PBE+U predicts that the manganese iron oxide MnFe₂O₄ (space group Imma) has a D_calc of 4.82 g/cm^3. In experiments on MnFe2O4 (jacobsite, Fd-3m), the density is 4.95 g/cm³. rev-vdW-DF2 gives LiB₃O₄F₂ (space group P4̄) a calculated band gap Eg of an isolated single layer of 6.34 eV. r2SCAN+rVV10 predicts that ordered RbI₀.₈Br₀.₂ (space group P6̄m2) has a total magnetic moment per atom of 0.0 μB per atom. r2SCAN gives CoScN2 (space group R-3m) a mean atomic volume of 9 Å^3/atom. r2SCAN predicts that ordered Mg₁.₅Zn₁.₅Sb₂ (space group P3m1) has a D_calc of 5.22 g/cm^3, an energy above the lowest-energy combination of other phases of 22 meV per atom, a cohesive energy (E_coh) of 2.24 eV per atom and a Fermi-level density of states of 0.09 per eV per atom. G0W0 from r2SCAN predicts that the barium scandium aluminum telluride Ba₂ScAlTe₅ (space group Cmc2₁) (start: r²SCAN) has a minimum direct gap from r²SCAN-based G₀W₀ of 2.37 eV and a G₀W₀/r²SCAN gap difference Eg(direct) − Eg(fundamental) of 0.15 eV. r2SCAN predicts that LuSeCl (space group P21/m) has a total magnetic moment per atom of 0.0 μB per atom. r2SCAN gives the potassium calcium molybdenum sulfide K₄Ca₄Mo₂S₉ (space group P1̄) a mean atomic volume of 26 Å^3/atom. r2SCAN+U gives the silver nickel oxide AgNiO₂ (space group C2/m) a total magnetic moment per atom of 0.2 μB per atom. r2SCAN predicts that Sc6ZnSiO2 (space group Fm-3m) has a formation enthalpy of -1.6 eV per atom. HSE06 gives KSiF₅·H₂O (space group Cm) a calculated band gap Eg of 9.5 eV. DD-r2SCANH with spin-orbit coupling gives high-temperature BaSiO₃ a calculated band gap Eg of 8.3 eV.